Pb_{Zn} in zincite (zinc oxide) (BTE-RTA at 300 K, neutral defect density of 1e20 cm^-3) was studied in HSE06 (partly with r²SCAN force constants) + T-matrix and Boltzmann transport (remark: the same calculation in r2SCAN missed its lab check), where its frequency below which phonons contribute 50% of κ_L equals 2.8 THz and its phonon MFP Λ at κ_cum/κ_L = 50% equals 38 nm.